amorphous InGaZnO4 (a-InGaZnO4), Zn atom (bonded to 4 O; 3.07 Å from the defect) at an O vacancy (charge 0; the missing O was bonded to 1 In, 1 Ga and 1 Zn; nearest metals In at 1.6 Å, Ga at 1.6 Å, Zn at 2.7 Å, Zn at 3.1 Å and Ga at 3.4 Å); LAK on r²SCAN geometries (remark: such values missed their lab check; a learned potential made the glass); quadrupole coupling C_Q of ⁶⁷Zn -25.7 MHz